Calculated properties

W(CO)6 adsorbed on Mo(110)-(2×1)-O with 0.5 ML O in threefold hollows (coverage 0.89 per nm², intact) was studied in vdW-DF2 (remark: at best metastable, as a reacted form is lower in r2SCAN+rVV10), where its shortest bond from adsorbate C to surface Mo equals 2.17 Å.